Calculated properties

Compound & Space group & System & Method & Remark & Result \\
\hline
orthorhombic Si2N2O & No. 36 & N-on-O antisite defect, charge +1, spin 1, about Cs symmetry, nucleus: Si with 1 O at 1.62 Å and 3 N at 1.71 to 1.74 Å, 3.57 Å from the atom with the most spin, mean of 2 alike & DFT-HSE06 & HSE06, which gave the structure, may spread the hole too far & N↑ − N↓ in the atom's Voronoi cell 0.000 electrons; net p-electron spin within the atom's projector augmented-wave sphere -0.001 electrons \\
m-HfO2 & - & C at the O position paired with Si at the Hf position, charge +3, spin 1/2, on the O site with 3 Hf at a mean 2.08 Å, about C1 symmetry, nucleus: Hf with 7 O at 2.02 to 2.32 Å, 3.35 Å from the atom with the most spin & DD-PBE0 on HSE06 geometries & - & N↑ − N↓ in the atom's Voronoi cell 0.008 electrons \\
BN & F-43m & vacancy of N, charge +2, spin 1/2, about Td symmetry, nucleus: B with 4 N at 1.55 to 1.57 Å, 2.57 Å from the atom with the most spin, mean of 12 alike & DFT-HSE06 & - & N↑ − N↓ in the atom's Voronoi cell 0.003 electrons; local s-channel spin population (PAW-sphere projection) 0.001 electrons; net p-electron spin within the atom's projector augmented-wave sphere 0.001 electrons \\
c-Si & - & Ru interstitial, charge -1, spin 1/2, about D2d symmetry, nucleus: Si with 4 Si at 2.35 to 2.36 Å, 5.94 Å from the atom with the most spin, mean of 4 alike & DD-PBE0 on HSE06 geometries & - & N↑ − N↓ in the atom's Voronoi cell -0.002 electrons \\
zinc blende Si0.5Ge0.5 & No. 216 & Cu interstitial, an ordered alloy, charge 0, spin 1/2, about Td symmetry, nucleus: Ge with 4 Si at 2.40 to 2.43 Å and 1 Cu at 2.80 Å, 2.8 Å from the atom with the most spin, mean of 6 alike & PBEsol on HSE06 geometries & probably depends on the cell's size & N↑ − N↓ in the atom's Voronoi cell 0.010 electrons \\
rutile SnO2 & No. 136 & Sn monovacancy, charge -2, spin 1, about Ci symmetry, nucleus: Sn with 6 O at 1.93 to 2.12 Å, 2.1 Å from the atom with the most spin, mean of 2 alike & DFT-HSE06 & this charge is never the stable one & N↑ − N↓ in the atom's Voronoi cell -0.005 electrons; local s-channel spin population (PAW-sphere projection) -0.004 electrons; net p-electron spin within the atom's projector augmented-wave sphere -0.007 electrons; integrated d spin density inside the atomic PAW sphere -0.001 electrons; N_f↑ − N_f↓ in the atom's PAW sphere 0.002 electrons \\
beta-Si3N4 & No. 176 & Sn at the Si position, charge -1, spin 1/2, about Cs symmetry, nucleus: Si with 4 N at 1.71 to 1.73 Å, 5.88 Å from the atom with the most spin, mean of 2 alike & r2SCAN on HSE06 geometries & this charge is never the stable one & N↑ − N↓ in the atom's Voronoi cell 0.002 electrons \\
cubic GaP & - & Ga monovacancy paired with a P monovacancy, charge -1, spin 1/2, about Cs symmetry, nucleus: P with 4 Ga at 2.36 to 2.37 Å, 5.84 Å from the atom with the most spin, mean of 2 alike & r2SCAN on HSE06 geometries & this charge is never the stable one & N↑ − N↓ in the atom's Voronoi cell 0.009 electrons \\
4H-SiC & - & Co interstitial, 4H polytype, charge +1, spin 1, about C3v symmetry, nucleus: Si with 4 C at 1.86 to 1.93 Å and 1 Co at 2.52 Å, 2.52 Å from the atom with the most spin, mean of 3 alike & r2SCAN on HSE06 geometries & - & N↑ − N↓ in the atom's Voronoi cell 0.002 electrons \\
alpha-quartz SiO2 & - & C at the O position paired with a Cu interstitial, charge 0, spin 1/2, about C1 symmetry, nucleus: Cu with 1 C at 1.82 Å and 1 O at 1.94 Å, part of the defect, 1.82 Å from the atom with the most spin & DD-PBE0 on HSE06 geometries & - & N↑ − N↓ in the atom's Voronoi cell 0.096 electrons \\
hexagonal La2O3 & P-3m1 & F on O's site, charge 0, spin 1/2, on the O site with 6 La at a mean 2.73 Å, about C3v symmetry, nucleus: La with 7 O at 2.35 to 2.73 Å, 3.88 Å from the atom with the most spin, mean of 3 alike & DD-PBE0 on HSE06 geometries & this charge is never the stable one; the defect's images may have set the spin's place & N↑ − N↓ in the atom's Voronoi cell 0.001 electrons \\
wurtzite GaN & P63mc & Fe on Ga's site next to a vacancy of N, charge +2, spin 2, about Cs symmetry, nucleus: Ga with 4 N at 1.94 to 1.96 Å, 3.2 Å from the atom with the most spin, mean of 2 alike & DFT-HSE06 & - & N↑ − N↓ in the atom's Voronoi cell 0.010 electrons; local s-channel spin population (PAW-sphere projection) 0.003 electrons; net p-electron spin within the atom's projector augmented-wave sphere 0.006 electrons; integrated d spin density inside the atomic PAW sphere 0.003 electrons \\